DFT results

Compound  Space group  Case  Functional  Remark  Result
tetragonal Ta4N3  I4/mmm, no. 139  tungsten in an interstitial position (W_i), an ordered alloy  optB86b-vdW on r2SCAN geometries  not checked against measurements  solution energy of W relative to bulk W 8.80 eV
non-crystalline silicon oxycarbide containing 9 atom % C but no H (simulation cell Si42C10O64)  -  one H2O molecule, at one cell's lowest site, centred 2.61 Å from the nearest atom of the undisturbed glass, closest contact H to O 2.09 Å  rev-vdW-DF2 on r2SCAN+rVV10 geometries  not checked against measurements; the glass is a bond-switching model; for the intact gas, which may also react with the glass  E(host + dissolved gas) − E(host) − E(free gas) -0.51 eV
interstitial metal atom, Ge, in a-SiN:H with hydrogen concentration of 20 at.%  -  charge 0, mean over cells' lowest sites  DD-PBE0 on r2SCAN geometries  not checked against measurements; the glass is a bond-switching model; the guest binds to a flaw of the glass in some cells  E_sol (ref. free Ge atom) -2.20 eV
cubic NbC  Fm-3m, no. 225  H bound to the Nb vacancy, H next to 1 C, including the vacancy's formation, H taken from H2 gas, removed Nb referred to the pure element  r²SCAN  not checked against measurements; the defect's cell may have distorted, which slightly raises its energy  heat of solution without zero-point correction 4.55 eV; E_sol (with ZPE) 4.66 eV
a-SiCN:H with 39 at.% H (modeled as Si36N22C28H54)  -  one Ar atom, at one cell's lowest site, centred 2.74 Å from the nearest atom of the undisturbed glass, closest contact Ar to H 2.75 Å  PBE0-D3(BJ) on r2SCAN+rVV10 geometries  not checked against measurements; the glass is a bond-switching model  E(host + dissolved gas) − E(host) − E(free gas) -0.21 eV
added Rh atom in a-Ta39Al14N47  -  relaxed from the largest voids, mean over sites  RPBE on r2SCAN geometries  not checked against measurements; a learned potential made the glass  solution energy relative to bulk Rh 0.71 eV
CuAl2  I4/mcm  C trapped at a vacancy of Cu, C next to 5 Al, including the vacancy's formation, C taken from diamond, removed Cu referred to the pure element  r²SCAN  not checked against measurements  heat of solution without zero-point correction 1.87 eV
CoSi2  Fm-3m  Mn on Si's site  optB86b-vdW on r2SCAN geometries  not checked against measurements  Mn impurity formation energy, referenced to bulk Mn and bulk Si 0.75 eV